DFT results

compound	symmetry	functional	remark	result
hafnium vanadium chromium nitride Hf$_4$VCr$_2$N$_7$	C2/m	MACE-MPA-0 (machine-learned potential)	-	G$_H$ 99.80 GPa; isotropic Young's modulus in the Voigt–Reuss–Hill (VRH) scheme 260.2 GPa; Hill-averaged Poisson ratio 0.304; polycrystalline P-wave velocity 5.705 km s⁻¹; aggregate shear-wave velocity V$_S$ 3.029 km s⁻¹; elastic-constant Debye temperature T$_D$ 459.6 K
CaSnBi2	P4/mmm	PBEsol+D3(BJ)	doubtful: it includes the strain energy of another functional's geometry	ΔE$_f$ -0.48 eV per atom
potassium bismuth zirconium selenide KBiZr$_2$Se$_6$	P4/mmm	PBEsol	doubtful: it includes the strain energy of another functional's geometry	ΔE$_f$ -0.87 eV per atom
PbHg5S3Se3	Cm	PET-MAD-S 1.6+D3(BJ) (machine-learned potential)	-	atomic volume 28.4 Å³ per atom